First-principles data

At the HSE03 level, V substituting for Mo (14-fold site) in Mo4Co3 (P6/mmm) (25% V) (remark: doubtful) shows a D(E) averaged from about 0.4 eV below to about 0.4 eV above EF of 0.665 states/eV per atom.
At the r²SCAN level, a vanadium substitutional on Sn in SrAg2SnS3Se (P1) (1 of 4 replaced) shows a net μ_spin per cell of 1.074 μ_B and a highest spin moment of any atom of 1.182 μ_B.
At the MVS level, a slab cut parallel to the (001) plane of ZrPdIn2 (approximately 10 Å thick, indexed in the ordered unit cell, with Tl on the outermost In sites) shows an electron work function of 4.1 eV.
According to r²SCAN, a Na substitutional on Ca (NaCa) in BaCa2MgSi2O8 (P-3) (1 of 6 replaced) has an energy of substitution of 5.1 eV.